First-principles data

HSE06 predicts that CaBeAsH [P3m1] has a volume of 14.5 Å³/atom.
HSE12s gives ZrHf2B6 [P6/mmm] a calculated band gap of 0.00 eV.
mTASK gives Sc2InAlN4 [R3m] a hole mass (harmonic mean over directions) of 0.603 m_e.
r2SCAN gives B2PSb [R3m] (at 12 GPa) a lowest optical phonon at the zone centre (negative if imaginary) of 151.1 cm⁻¹, a mean lattice thermal conductivity at 300 K of 234.2 W/(m K), a lattice thermal conductivity across the c axis at 300 K of 256.8 W/(m K), a lattice thermal conductivity along the c axis at 300 K of 189.2 W/(m K) and a mean lattice thermal conductivity at 300 K with a single isotope of each element of 305.3 W/(m K).
optB88-vdW gives TaSiAs [P4/nmm] a density of states within about 0.2 eV of the Fermi level of 0.270 states/eV per atom.
SevenNet-l3i5 (machine-learned potential) gives Fe6AlGaGe4 [Immm] a volume of 14.6 Å³/atom.
rVV10 predicts that TiBr2 [R3m] (lattice parameters set to TiCl2 values) has a lowest optical phonon at the zone centre (negative if imaginary) of 138.3 cm⁻¹.
PBEsol gives Mo2BSi [P6_3/mmc] (lattice parameters set to Mo2BGe values) a density of states within about 0.2 eV of the Fermi level of 0.526 states/eV per atom.
WC predicts that Ag2CuSbS4 [I-42m] has a lowest optical phonon at the zone centre (negative if imaginary) of 37.72 cm⁻¹.
AM05 predicts that HfV2N [P4/nmm] has a density of states within about 0.2 eV of the Fermi level of 0.894 states/eV per atom.
r2SCAN predicts that CuMo5 [Cmmm] has a density of states within about 0.2 eV of the Fermi level of 0.967 states/eV per atom.
PBEsol predicts that CaAuSi [P-6m2] (lattice parameters set to SrAuSi values) has a density of states within about 0.2 eV of the Fermi level of 0.475 states/eV per atom, a mean Fermi velocity of 6.489 10⁵ m/s, a Drude plasma energy (mean over directions) of 5.172 eV, a Drude plasma energy (in the basal plane) of 5.918 eV, a Drude plasma energy (along c) of 3.195 eV and a resistivity times mean free path, ρλ (mean over directions) of 14.77 10⁻¹⁶ Ω m².